Simulation summary

formula; space group; case; method; result
Y2Ir6Al; C2/m; on the lattice of Y2Pt6Al; r²SCAN; "mean distance to the nearest neighbour 2.667 Å; mean distance from the Ir site to its first shell of neighbours 2.822 Å"
GeAs2Te4; R-3m; uniaxial strain ∥ [11-20]: +2%, transverse dimensions constant; rev-vdW-DF2; "mean distance to the nearest neighbour 2.903 Å; shortest distance from As to its first shell of neighbours 2.855 Å; longest distance from As to its first shell of neighbours 3.037 Å"
GeBiSbS4; -; 2D sheet; HSE; "mean distance to the nearest neighbour 2.568 Å; height between the outermost atoms 10.36 Å; lattice constant a 3.856 Å; lattice constant b 6.785 Å; mean distance from the S site to its first shell of neighbours 2.847 Å"
La2GaAl2Pb; P-6m2; on the lattice of La2GaAl2Ge; r²SCAN; "mean distance to the nearest neighbour 2.757 Å; mean distance from the Pb site to its 3 nearest neighbours 2.492 Å"
PdPbS4; P2/m; on the lattice of PdSnS4; rev-vdW-DF2; "mean distance to the nearest neighbour 2.454 Å; mean distance from the Pb site to its 6 nearest neighbours 2.665 Å"
Sn2NiInCu; P3m1; lattice parameters set to CuAuNiSn2 values; r²SCAN; "mean distance to the nearest neighbour 2.640 Å; mean distance from the In site to its 11 nearest neighbours 2.900 Å"
ZnAgZr; P-62m; shear strain of +1.2% between the [0001] and [1-100] directions; r²SCAN; "mean distance to the nearest neighbour 2.690 Å; shortest distance from Ag to its first shell of neighbours 2.611 Å; longest distance from Ag to its first shell of neighbours 2.932 Å"
GaInAs2; P3m1; lattice parameters set to InGaSb2 values; r²SCAN; "mean distance to the nearest neighbour 2.699 Å; mean distance from the As site to its 4 nearest neighbours 2.751 Å"